First-principles data

reaction Ir(acac)(CO)2* → Ir(CH3C(O)CHC(CH2)O)(CO)2* + H* on Ir(100), acac: acetylacetonate | rev-vdW-DF2 (remark: this method puts whole depositions too far uphill) | energy change of the surface reaction, each species adsorbed on its own: -0.82 eV
reaction [LaCl$_{2}$(H$_{2}$O)$_{7}$]⁺ ⇌ [LaCl$_{2}$(OH)(H$_{2}$O)$_{4}$] + 2 H$_{2}$O + H⁺ in aqueous solution | ωB97M-V/SMD//B3LYP-D4 with 12 explicit outer waters (remark: this method missed its lab check; the method's mean absolute error on like measurements is 1.6 log units; a species often fell apart among outer waters) | pKa (25 °C): 10.4 | standard Gibbs free energy of reaction at 25 °C: 59.5 kJ/mol
Si0.5Ge0.5(100)-(2×1), with one H on each dimer atom, etch step (*Ge)(*Si)(*SiH)Ge(OH) + H2O(g) → (*Ge)(*Si)Ge(OH)2 + *SiH2 (H2O breaking the Ge-Si dimer bond), at the Ge that starts bonded to O at 1.81, Si at 2.40, Si at 2.48 and Ge at 2.45 Å, whose 2.48 Å bond breaks, 1.22 nm² cell | RPBE//r2SCAN+rVV10 (remark: not checked against measurements; one random arrangement of the alloy) | reactant adsorption energy (negative if bound): -0.03 eV | energy change on forming the product from the separated reactants: 0.23 eV
Ge(001)-(2×1):H surface, apart from the reacting sites, reaction C3H7* → H* + C3H6(g) (β-hydride elimination; the group's β H atom goes to the Ge atom that bore the alkyl) at the two atoms of one dimer (Ge-C3H7 and Ge-H), cell cross-section 2.56 nm² parallel to the surface | transition-state theory on r2SCAN+rVV10 (remark: not checked against measurements) | log10(k/s⁻¹) at 300 °C: -13.2 | log10(k/s⁻¹) at 400 °C: -9.2 | log10(k/s⁻¹) at 500 °C: -6.2
bulk BP (F-43m) in which 1.56% of the phosphorus sites are occupied by carbon (impurity density 6.7×10²⁰ cm⁻³), periodic neutral impurities, r2SCAN lattice of the undoped host, spin-orbit coupling neglected | LAK on r2SCAN geometries (remark: not checked against measurements) | band velocity at E$_{F}$ normalised to the undoped value after correction for band folding by the dopant array: 0.99 | band-unfolding weight on the Fermi surface: 98 % | C character of the band at the Fermi surface: 1.5 % | projected weight of the undoped band on the atom to be replaced, at the Fermi surface: 0.9 %
the reaction CH3C(O)O* → CH2C(O)O* + H* on Rh(100) | optB88-vdW//rev-vdW-DF2 (remark: the same calculation in rev-vdW-DF2 missed its lab check) | forward activation barrier from the adsorbed reactant: 0.71 eV
Al-doped antipolar orthorhombic Pbca Hf$_{0.5}$Zr$_{0.5}$O$_{2}$ with 12.5% Al on the cation sites and 3.12% charge-compensating O vacancies on the O sites, Hf$_{14}$Zr$_{14}$Al$_{4}$O$_{62}$ SQS supercell, one configuration, matched to the polar phase's (001) plane at +2% biaxial strain, own lowest-energy orientation | r2SCAN+rVV10 | average volume per cation: 33.26 Å³ | mean in-plane stress (tensile positive): 7.5 GPa
Pca2₁ ZrO$_{2}$ with 3.12% V on cation sites and 1.56% N on anion sites, zero stress, single Zr$_{31}$VO$_{63}$N SQS, homogeneous polarization switching via the tetragonal phase | r2SCAN+rVV10 | mean distance moved by the anions relative to the cations: 0.548 Å | average dynamical charge per anion along the switching path: -1.96 e
the reaction SiH2Cl2* → SiHCl2* + H* on Si-terminated NiSi2(111) precovered with 15.6 Si per nm², 1.15 nm² cell | optB88-vdW//rev-vdW-DF2 (remark: the same calculation in rev-vdW-DF2 missed its lab check on clean surfaces' barriers) | forward activation barrier from the adsorbed reactant: 0.78 eV | transition-state energy relative to the gas-phase reactant: 0.38 eV | transition-state destabilisation relative to the clean surface, both energies referenced to the gas (positive = less stable): 0.28 eV
bare Ru(10$\bar{1}$0) following chlorine adsorption, 17.4 × 10¹⁴ cm⁻² Cl added, simulation cell with a 0.92 nm² cross-section parallel to the surface | r2SCAN+rVV10 (remark: a rebuilt layer, which a real surface needn't reach; its electronic state is in doubt; r2SCAN+rVV10's magnetism here may be an artefact) | Q$_{Bader}$ (mean, before modification) of surface Ru that ends up bonded to 1 added Cl: -0.03 e | mean atoms-in-molecules (AIM) Bader charge after the modification for surface Ru having 1 added Cl in its coordination shell: 0.17 e | mean interatomic distance, prior to modification, along the Ru–Ru back bonds that stay intact, for surface Ru binding 1 added Cl: 2.645 Å | post-modification average Ru–Ru back-bond distance (unbroken bonds) at surface Ru sites with 1 added Cl: 2.641 Å
bare HfO$_{2}$($\bar{1}$11) in the monoclinic phase, reaction WCl5 → WCl4* + Cl* (dissociative adsorption), cell cross-section 1.31 nm² parallel to the surface | r2SCAN+rVV10 | transition-state interatomic distance of the W–O bond made in the reaction: 1.78 Å | transition-state interatomic distance of the Cl–Hf bond made in the reaction: 2.45 Å | TS bond length of the W–Cl bond that is cleaved: 3.34 Å | lower bound on the imaginary frequency of the transition state: 66 1/cm
amorphous gallium-zinc oxide (2:1 Ga:Zn), Zn atom (bonded to 4 O; 3.86 Å from the defect) at interstitial H (charge -1; as H on metal; nearest metals Ga at 1.5 Å, Ga at 3.3 Å, Zn at 3.3 Å, Ga at 3.3 Å and Ga at 3.4 Å) | r2SCAN meta-GGA (remark: such values missed their lab check; a learned potential made the glass; usually not the lowest form at this charge; includes a lasting rearrangement of the glass) | ⁶⁷Zn quadrupole coupling constant (C_Q): -9.0 MHz | asymmetry η$_{Q}$ of the quadrupole coupling tensor: 0.85